DFT results

Calculations on HfTa2C3 (space group P-3m1) with SevenNet-0 (machine-learned potential) yield a G_Hill of 131.2 GPa, a VRH Young's modulus of 342.5 GPa, a second-order elastic constant C11 of 451.5 GPa, a second-order elastic constant C12 of 190.5 GPa, a second-order elastic constant C13 of 231.7 GPa and a second-order elastic constant C33 of 427.1 GPa.